Calculated properties

Task: estimate the r²SCAN result for CoAl [Pm-3m] (under a constant hydrostatic pressure of 8 GPa, in tension along [111], other stresses relaxed, stress and strain counted from the hydrostatic state) (remark: run without spin, though a magnetic state lies lower at the highest stress).
Answer: d(Co–Al) of the most stretched bond at tensile strain ε = 0% 2.412 Å, d(Co–Al) of the most stretched bond at tensile strain ε = 1% 2.436 Å, d(Co–Al) of the most stretched bond at tensile strain ε = 2.5% 2.472 Å, d(Co–Al) of the most stretched bond at tensile strain ε = 5% 2.533 Å, d(Co–Al) of the most stretched bond at tensile strain ε = 7.5% 2.593 Å and d(Co–Al) of the most stretched bond at tensile strain ε = 10% 2.653 Å